PBEsol gives monoclinic MgHg2TeSSe (space group P2_1, monoclinic) a theoretical band gap of 0.33 eV. vdW-DF-cx predicts that tetragonal SrMg2Sn2 (space group I4/mmm, tetragonal) (+2.4% strain along the [110] axis, no transverse cell relaxation) has a density of states within about 0.2 eV of the Fermi level of 0.374 states/eV per atom, an energy relative to the unstrained cell of 3.057 meV/atom and a uniaxial stress, positive in tension of 1.402 GPa. HISS gives tetragonal Pd2InCu3 (space group P4/mmm, tetragonal) (in the Pd2AgCu3 lattice) a density of states within about 0.2 eV of the Fermi level of 0.212 states/eV per atom. r2SCAN-L predicts that hexagonal Ag4Pt2GaGe (space group P-6m2, hexagonal) has a density of states within about 0.2 eV of the Fermi level of 0.426 states/eV per atom. HSE06 gives rhombohedral RhPdO2 (space group R-3m, rhombohedral) (uniaxial strain ∥ [11-20]: -1%) a density of states within about 0.2 eV of the Fermi level of 0.089 states/eV per atom, an energy relative to the unstrained cell of 0.766 meV/atom and a uniaxial stress, positive in tension of -2.068 GPa. PBEsol gives LaScCuSi2 (space group I-4m2) a phonon-limited resistivity at 300 K of 50.4 μΩ cm. BEEF-vdW predicts that tetragonal Ge3Si2C (space group I-4m2, tetragonal) (P = 5 GPa) has a volume of 17.7 Å³/atom. MACE-MPA-0 (machine-learned potential) gives monoclinic Ca6Si2SO (space group C2/m, monoclinic) a volume of 24.5 Å³/atom. HSE06 predicts that monoclinic Ca2CuN2 (space group C2/m, monoclinic) has a theoretical smallest direct gap of 1.382 eV. r2SCAN predicts that baddeleyite-type HfO2 (P = 6 GPa) has a longest distance from Hf to its first shell of neighbours of 2.203 Å and a change in volume of -3.118 %. r2SCAN gives Sm6IrO12 (space group R-3) (remark: doubtful: the cell isn't fully relaxed) a net moment of 1.42 μB/atom. PBEsol predicts that trigonal TiTa2CN2 (space group P3m1, trigonal) has a net moment of 0.09 μB/atom.